Relaxed structures from a DFT study of interstitial Mg at the 90° Shockley partial in Si (Fd-3m)

They can include metastable forms and reference structures, such as a clean host or a free molecule. Learned potentials proposed many of the starting structures, and made any amorphous part.

The defect in the dipole's cell (MgSi576), relaxed in r2SCAN:
577
Lattice="18.8433 -18.9121 -0.0004 21.0148 18.9121 -0.0003 0 0 15.3992" pbc="T T T"
Si 16.448 -13.012 0.037
Si 23.084 -12.991 0.045
Si 18.666 -12.216 0.037
Si 25.255 -12.152 0.043
Si 11.92 -9.866 0.025
Si 18.631 -9.855 0
Si 25.224 -9.818 0
Si 7.473 -6.659 0.045
Si 9.704 -5.796 0.043
Si 31.805 -2.88 0.02
Si 30.678 5.82 -0.001
Si 32.924 6.641 0.022
Si 26.245 9.056 0.003
Si 28.485 9.855 0.025
Si 15.17 12.183 0.024
Si 21.76 12.204 0.028
Si 17.362 12.972 0.013
Si 23.974 12.994 0.04
Si 17.291 15.314 0.04
Si 21.015 -16.157 0.09
Si 16.576 -15.373 0.082
Si 9.698 -3.379 0.065
Si 5.079 -2.751 0.098
Si 38.127 -0.411 0.093
Si 35.377 2.712 0.072
Si 8.646 2.899 0.13
Si 4.345 3.568 0.097
Si 23.885 15.353 0.076
Si 19.465 16.135 0.061
Si 4.758 -0.394 0.249
Si 35.915 0.336 0.165
Si 2.506 0.4 0.171
Si 9.095 0.62 0.527
Mg 33.22 0.88 0.731
Si 11.36 0.629 1.428
Si 15.731 -0.402 1.703
Si 19.879 -3.556 1.848
Si 13.144 -3.482 1.827
Si 15.442 -2.749 1.829
Si 22.111 -2.746 1.85
Si 22.343 -0.39 1.808
Si 28.771 -0.436 1.767
Si 17.989 0.39 1.775
Si 24.579 0.411 1.791
Si 18.269 2.74 1.83
Si 11.772 2.912 1.789
Si 20.503 3.545 1.849
Si 13.985 3.598 1.812
Si 15.263 -9.889 1.923
Si 21.946 -9.843 1.925
Si 28.519 -9.789 1.878
Si 17.5 -9.088 1.918
Si 24.142 -9.028 1.92
Si 30.74 -6.781 1.88
Si 17.54 -6.718 1.882
Si 24.163 -6.681 1.89
Si 13.079 -5.865 1.879
Si 19.773 -5.918 1.881
Si 26.369 -5.896 1.875
Si 32.905 -5.927 1.938
Si 26.445 -3.549 1.857
Si 28.663 -2.812 1.864
Si 24.925 2.752 1.862
Si 27.221 3.497 1.87
Si 14.047 5.937 1.851
Si 20.619 5.903 1.878
Si 27.307 5.871 1.902
Si 29.57 6.624 1.944
Si 16.252 6.705 1.871
Si 22.851 6.697 1.891
Si 9.684 6.806 1.868
Si 16.277 9.05 1.904
Si 22.893 9.059 1.92
Si 11.904 9.815 1.878
Si 18.477 9.845 1.915
Si 25.124 9.846 1.932
Si 18.449 12.197 1.947
Si 17.709 -16.164 2.013
Si 19.901 -15.355 2.008
Si 19.787 -13 1.966
Si 15.27 -12.279 1.953
Si 21.984 -12.198 1.964
Si 10.804 -9.039 1.95
Si 10.823 -6.632 1.955
Si 6.32 -5.89 1.975
Si 32.872 -3.575 1.981
Si 6.254 -3.518 2.011
Si 35.063 -2.832 1.976
Si 8.473 -2.653 2.025
Si 31.607 2.675 1.998
Si 5.443 2.767 2.032
Si 34.056 3.381 1.999
Si 7.568 3.664 2.042
Si 34.033 5.803 1.951
Si 7.507 5.996 1.973
Si 29.597 9.028 1.95
Si 25.108 12.215 1.961
Si 20.648 12.991 1.959
Si 20.557 15.345 1.996
Si 22.751 16.144 2.009
Si 34.805 -0.527 2.067
Si 1.447 -0.407 2.095
Si 30.998 0.293 2.081
Si 39.059 0.393 2.08
Si 5.823 0.421 2.198
Si 8.098 -0.314 2.385
Si 12.371 -0.308 3.424
Si 14.661 0.402 3.604
Si 12.025 -2.652 3.743
Si 19.049 -0.407 3.716
Si 25.547 -0.401 3.745
Si 21.293 0.405 3.742
Si 27.755 0.354 3.697
Si 14.987 2.747 3.73
Si 10.771 3.762 3.74
Si 18.624 -9.86 3.847
Si 25.221 -9.823 3.848
Si 14.155 -9.072 3.843
Si 20.839 -9.062 3.843
Si 27.417 -9.045 3.805
Si 14.189 -6.686 3.807
Si 20.866 -6.704 3.811
Si 27.416 -6.726 3.796
Si 29.634 -6.049 3.789
Si 16.441 -5.917 3.802
Si 23.078 -5.899 3.81
Si 29.642 -3.743 3.779
Si 16.54 -3.552 3.762
Si 23.169 -3.546 3.781
Si 18.798 -2.761 3.77
Si 25.383 -2.756 3.777
Si 28.27 2.677 3.831
Si 21.579 2.755 3.777
Si 17.208 3.536 3.758
Si 23.836 3.552 3.791
Si 17.315 5.893 3.792
Si 23.951 5.912 3.817
Si 10.776 6.068 3.781
Si 12.994 6.743 3.781
Si 19.53 6.693 3.807
Si 26.203 6.683 3.833
Si 19.569 9.05 3.836
Si 12.998 9.063 3.802
Si 21.784 9.844 3.849
Si 15.19 9.851 3.825
Si 21.016 -16.158 3.94
Si 16.528 -15.376 3.908
Si 16.438 -13.017 3.881
Si 23.083 -12.993 3.894
Si 18.655 -12.22 3.88
Si 25.254 -12.156 3.891
Si 11.917 -9.876 3.869
Si 7.474 -6.66 3.895
Si 9.705 -5.797 3.892
Si 9.699 -3.379 3.914
Si 31.766 -2.858 3.932
Si 5.08 -2.752 3.948
Si 35.327 2.701 3.916
Si 4.346 3.567 3.946
Si 30.668 5.814 3.902
Si 32.92 6.627 3.886
Si 26.244 9.06 3.857
Si 28.486 9.854 3.878
Si 15.159 12.19 3.854
Si 21.76 12.202 3.88
Si 17.35 12.979 3.882
Si 23.975 12.992 3.891
Si 17.27 15.321 3.924
Si 23.886 15.351 3.928
Si 19.438 16.148 3.924
Si 37.965 -0.408 4.003
Si 2.515 0.4 4.022
Si 35.7 0.358 4.016
Si 8.647 2.898 3.979
Si 30.601 3.41 3.981
Si 4.764 -0.395 4.098
Si 31.163 -0.614 4.309
Si 9.098 0.62 4.376
Si 11.36 0.629 5.277
Si 28.977 -0.643 5.394
Si 15.73 -0.402 5.558
Si 17.987 0.39 5.636
Si 11.771 2.913 5.639
Si 28.516 -9.79 5.728
Si 30.731 -6.779 5.723
Si 17.549 -6.703 5.733
Si 24.148 -6.704 5.737
Si 13.081 -5.866 5.728
Si 19.78 -5.91 5.733
Si 26.352 -5.938 5.721
Si 19.883 -3.551 5.703
Si 26.4 -3.606 5.701
Si 13.146 -3.483 5.676
Si 28.61 -2.929 5.684
Si 15.443 -2.749 5.68
Si 22.115 -2.744 5.708
Si 22.336 -0.39 5.684
Si 24.567 0.416 5.688
Si 18.268 2.739 5.683
Si 24.915 2.758 5.727
Si 20.502 3.545 5.705
Si 13.983 3.598 5.662
Si 14.046 5.937 5.702
Si 20.618 5.904 5.731
Si 16.25 6.707 5.716
Si 22.85 6.698 5.747
Si 9.683 6.805 5.718
Si 16.274 9.053 5.745
Si 11.899 9.817 5.725
Si 17.688 -16.158 5.842
Si 19.886 -15.358 5.849
Si 13.082 -13.035 5.811
Si 19.78 -13.003 5.811
Si 15.309 -12.225 5.802
Si 21.977 -12.205 5.811
Si 15.286 -9.853 5.773
Si 21.937 -9.852 5.773
Si 17.517 -9.067 5.767
Si 10.808 -9.042 5.799
Si 24.132 -9.045 5.769
Si 10.826 -6.634 5.803
Si 32.91 -5.97 5.79
Si 6.321 -5.891 5.825
Si 32.856 -3.636 5.84
Si 34.995 -2.772 5.841
Si 27.204 3.513 5.757
Si 34.169 3.506 5.833
Si 27.304 5.883 5.766
Si 7.506 5.996 5.822
Si 29.565 6.642 5.821
Si 29.596 9.039 5.81
Si 22.893 9.059 5.773
Si 18.477 9.842 5.765
Si 25.124 9.845 5.787
Si 18.449 12.192 5.799
Si 25.11 12.214 5.813
Si 20.645 12.994 5.806
Si 20.554 15.349 5.84
Si 6.255 -3.518 5.86
Si 8.474 -2.653 5.874
Si 1.444 -0.405 5.931
Si 39.056 0.401 5.905
Si 31.937 2.664 5.856
Si 5.445 2.767 5.881
Si 7.57 3.665 5.891
Si 22.749 16.146 5.855
Si 34.605 -0.427 5.958
Si 5.828 0.422 6.045
Si 32.303 0.322 6.109
Si 8.101 -0.314 6.234
Si 12.369 -0.309 7.274
Si 28.042 0.301 7.409
Si 25.738 -0.398 7.533
Si 14.656 0.402 7.454
Si 27.42 -6.725 7.649
Si 29.64 -6.048 7.645
Si 29.644 -3.745 7.624
Si 16.542 -3.547 7.614
Si 23.193 -3.533 7.633
Si 18.801 -2.758 7.625
Si 12.025 -2.653 7.593
Si 25.414 -2.743 7.622
Si 19.052 -0.405 7.578
Si 21.298 0.405 7.613
Si 14.984 2.748 7.58
Si 28.378 2.653 7.632
Si 21.58 2.755 7.634
Si 17.204 3.538 7.606
Si 10.77 3.763 7.59
Si 17.312 5.896 7.639
Si 10.774 6.069 7.632
Si 12.992 6.748 7.631
Si 16.455 -12.998 7.731
Si 23.082 -12.993 7.742
Si 18.67 -12.208 7.731
Si 25.253 -12.156 7.741
Si 11.926 -9.86 7.723
Si 18.635 -9.848 7.697
Si 25.222 -9.822 7.698
Si 14.164 -9.059 7.694
Si 20.849 -9.053 7.694
Si 27.418 -9.044 7.658
Si 7.474 -6.656 7.747
Si 14.193 -6.677 7.659
Si 20.878 -6.694 7.662
Si 16.446 -5.911 7.653
Si 23.092 -5.89 7.66
Si 9.707 -5.797 7.741
Si 23.836 3.551 7.656
Si 30.707 5.795 7.738
Si 23.951 5.912 7.673
Si 19.527 6.693 7.657
Si 26.204 6.683 7.695
Si 32.943 6.653 7.734
Si 19.568 9.049 7.686
Si 12.995 9.069 7.653
Si 26.246 9.06 7.713
Si 15.195 9.836 7.676
Si 21.781 9.847 7.698
Si 28.485 9.86 7.734
Si 15.169 12.169 7.706
Si 21.759 12.205 7.726
Si 17.347 12.993 7.72
Si 23.974 12.995 7.739
Si 21.011 -16.156 7.782
Si 16.557 -15.357 7.762
Si 9.701 -3.38 7.763
Si 31.781 -2.885 7.783
Si 5.08 -2.75 7.795
Si 37.978 -0.401 7.817
Si 35.721 0.393 7.842
Si 35.362 2.747 7.766
Si 8.646 2.9 7.83
Si 30.715 3.381 7.756
Si 4.343 3.567 7.792
Si 17.26 15.345 7.756
Si 23.887 15.354 7.773
Si 19.437 16.152 7.764
Si 4.765 -0.393 7.942
Si 2.516 0.403 7.858
Si 31.346 -0.603 8.148
Si 9.101 0.622 8.225
Si 11.36 0.63 9.127
Si 29.126 -0.595 9.269
Si 15.724 -0.401 9.408
Si 13.144 -3.481 9.528
Si 28.667 -2.881 9.536
Si 15.441 -2.748 9.531
Si 22.424 -0.39 9.512
Si 17.977 0.393 9.485
Si 24.702 0.394 9.498
Si 18.262 2.743 9.532
Si 11.771 2.913 9.49
Si 13.982 3.601 9.513
Si 15.295 -9.843 9.623
Si 21.948 -9.842 9.624
Si 28.517 -9.789 9.58
Si 17.525 -9.058 9.618
Si 24.143 -9.031 9.62
Si 30.735 -6.772 9.583
Si 17.557 -6.696 9.583
Si 24.167 -6.686 9.589
Si 32.925 -5.989 9.638
Si 13.082 -5.863 9.579
Si 19.789 -5.903 9.583
Si 26.373 -5.909 9.572
Si 26.444 -3.568 9.552
Si 19.897 -3.544 9.552
Si 22.134 -2.738 9.557
Si 24.964 2.744 9.56
Si 20.495 3.547 9.554
Si 27.27 3.465 9.575
Si 14.044 5.941 9.553
Si 20.615 5.904 9.58
Si 27.33 5.851 9.603
Si 16.251 6.703 9.568
Si 22.845 6.702 9.594
Si 9.683 6.806 9.57
Si 16.277 9.046 9.597
Si 22.891 9.062 9.62
Si 11.899 9.822 9.58
Si 18.476 9.847 9.611
Si 25.121 9.852 9.634
Si 18.448 12.199 9.639
Si 17.708 -16.148 9.691
Si 19.902 -15.35 9.7
Si 13.097 -13.02 9.661
Si 19.79 -12.994 9.662
Si 15.322 -12.213 9.652
Si 21.986 -12.196 9.662
Si 10.811 -9.035 9.651
Si 10.826 -6.63 9.656
Si 6.319 -5.884 9.673
Si 32.881 -3.662 9.68
Si 6.256 -3.514 9.708
Si 35.013 -2.77 9.686
Si 8.475 -2.653 9.723
Si 39.067 0.408 9.727
Si 31.973 2.656 9.693
Si 5.441 2.768 9.729
Si 34.19 3.523 9.683
Si 7.567 3.666 9.741
Si 7.505 5.997 9.673
Si 29.587 6.628 9.653
Si 29.604 9.032 9.654
Si 25.109 12.219 9.66
Si 20.646 12.995 9.652
Si 20.555 15.35 9.683
Si 22.75 16.147 9.701
Si 1.451 -0.403 9.765
Si 34.71 -0.414 9.799
Si 32.455 0.325 9.942
Si 5.833 0.423 9.889
Si 8.104 -0.313 10.081
Si 12.364 -0.308 11.125
Si 14.652 0.403 11.305
Si 12.022 -2.652 11.444
Si 19.069 -0.404 11.408
Si 25.809 -0.386 11.409
Si 28.165 0.27 11.372
Si 21.324 0.402 11.425
Si 14.983 2.748 11.43
Si 10.769 3.762 11.44
Si 18.641 -9.842 11.548
Si 25.227 -9.814 11.55
Si 14.168 -9.056 11.545
Si 20.855 -9.046 11.545
Si 27.423 -9.031 11.509
Si 14.195 -6.675 11.509
Si 20.887 -6.688 11.512
Si 27.43 -6.708 11.502
Si 29.647 -6.016 11.502
Si 16.448 -5.908 11.502
Si 23.102 -5.88 11.51
Si 29.669 -3.705 11.492
Si 16.546 -3.545 11.462
Si 23.212 -3.524 11.482
Si 18.805 -2.755 11.469
Si 25.437 -2.724 11.475
Si 28.397 2.64 11.496
Si 21.588 2.754 11.469
Si 17.202 3.54 11.459
Si 23.847 3.545 11.476
Si 17.311 5.897 11.493
Si 23.954 5.908 11.51
Si 10.774 6.068 11.482
Si 12.991 6.749 11.483
Si 19.527 6.694 11.505
Si 26.207 6.678 11.519
Si 19.568 9.049 11.532
Si 12.995 9.072 11.506
Si 15.199 9.829 11.528
Si 21.782 9.846 11.547
Si 21.015 -16.153 11.635
Si 16.575 -15.347 11.612
Si 16.466 -12.989 11.581
Si 23.086 -12.988 11.594
Si 18.678 -12.201 11.582
Si 25.256 -12.149 11.592
Si 11.929 -9.857 11.574
Si 7.472 -6.654 11.592
Si 9.705 -5.795 11.592
Si 9.698 -3.378 11.615
Si 31.827 -2.884 11.611
Si 5.082 -2.75 11.643
Si 35.385 2.756 11.611
Si 30.725 3.383 11.582
Si 4.346 3.571 11.645
Si 30.717 5.798 11.58
Si 32.951 6.657 11.582
Si 26.246 9.058 11.551
Si 28.484 9.864 11.571
Si 15.177 12.159 11.558
Si 21.761 12.204 11.573
Si 17.354 12.986 11.569
Si 23.975 12.995 11.588
Si 17.273 15.337 11.599
Si 23.889 15.354 11.62
Si 19.449 16.148 11.612
Si 38.041 -0.4 11.658
Si 2.529 0.406 11.693
Si 35.817 0.413 11.676
Si 8.644 2.899 11.679
Si 4.773 -0.392 11.784
Si 31.409 -0.589 11.865
Si 9.093 0.621 12.078
Si 11.355 0.63 12.979
Si 29.235 -0.576 13.343
Si 15.731 -0.401 13.251
Si 22.397 -0.388 13.348
Si 17.989 0.391 13.321
Si 24.655 0.403 13.316
Si 11.769 2.912 13.34
Si 28.518 -9.785 13.43
Si 30.732 -6.758 13.438
Si 17.557 -6.696 13.432
Si 24.171 -6.68 13.44
Si 13.081 -5.864 13.429
Si 19.789 -5.903 13.431
Si 26.377 -5.896 13.425
Si 26.455 -3.552 13.407
Si 13.144 -3.481 13.377
Si 19.896 -3.544 13.398
Si 28.679 -2.858 13.417
Si 15.442 -2.748 13.379
Si 22.132 -2.738 13.399
Si 18.27 2.741 13.378
Si 24.94 2.749 13.396
Si 20.505 3.546 13.396
Si 27.229 3.492 13.391
Si 13.982 3.599 13.362
Si 14.045 5.938 13.401
Si 20.619 5.904 13.426
Si 27.313 5.869 13.438
Si 16.25 6.707 13.423
Si 22.851 6.697 13.438
Si 9.684 6.809 13.419
Si 11.899 9.832 13.431
Si 17.709 -16.153 13.544
Si 13.104 -13.014 13.512
Si 19.79 -12.994 13.515
Si 15.327 -12.212 13.503
Si 21.987 -12.194 13.514
Si 15.296 -9.843 13.475
Si 21.949 -9.84 13.475
Si 17.526 -9.059 13.468
Si 10.808 -9.036 13.499
Si 24.145 -9.026 13.471
Si 10.825 -6.63 13.506
Si 32.931 -5.994 13.486
Si 6.319 -5.889 13.524
Si 32.89 -3.672 13.518
Si 35.027 -2.787 13.532
Si 31.989 2.689 13.518
Si 34.212 3.53 13.532
Si 7.507 5.998 13.523
Si 29.568 6.647 13.475
Si 29.596 9.043 13.492
Si 16.276 9.051 13.456
Si 22.892 9.059 13.468
Si 18.479 9.84 13.459
Si 25.124 9.845 13.48
Si 18.455 12.188 13.485
Si 25.108 12.215 13.51
Si 20.652 12.99 13.502
Si 20.567 15.343 13.529
Si 22.759 16.146 13.549
Si 19.902 -15.349 13.557
Si 6.252 -3.516 13.56
Si 8.471 -2.653 13.575
Si 1.488 -0.401 13.61
Si 34.835 -0.419 13.622
Si 32.6 0.368 13.591
Si 39.125 0.413 13.563
Si 5.442 2.769 13.581
Si 7.568 3.666 13.592
Si 5.817 0.421 13.746
Si 8.094 -0.314 13.936
Si 12.369 -0.308 14.973
Si 27.925 0.335 15.14
Si 31.175 -0.636 15.192
Si 14.659 0.402 15.151
Si 16.542 -3.549 15.31
Si 23.193 -3.533 15.332
Si 18.801 -2.759 15.316
Si 12.023 -2.652 15.293
Si 25.412 -2.732 15.324
Si 19.058 -0.406 15.255
Si 25.662 -0.381 15.264
Si 21.306 0.404 15.269
Si 14.987 2.747 15.278
Si 28.303 2.674 15.32
Si 21.585 2.754 15.32
Si 17.208 3.537 15.306
Si 23.844 3.546 15.328
Si 10.77 3.763 15.29
Si 17.314 5.895 15.342
Si 10.776 6.068 15.331
Si 12.994 6.747 15.33
Si 14.158 -9.066 15.394
Si 20.846 -9.055 15.395
Si 27.419 -9.036 15.358
Si 14.191 -6.682 15.359
Si 20.876 -6.697 15.361
Si 27.42 -6.714 15.352
Si 29.635 -6.028 15.367
Si 16.443 -5.914 15.351
Si 23.09 -5.887 15.359
Si 29.656 -3.718 15.358
Si 30.625 3.418 15.371
Si 23.953 5.908 15.361
Si 19.53 6.693 15.355
Si 26.206 6.677 15.371
Si 12.999 9.069 15.351
Si 19.569 9.051 15.385
Si 15.195 9.846 15.386
Si 21.783 9.845 15.397
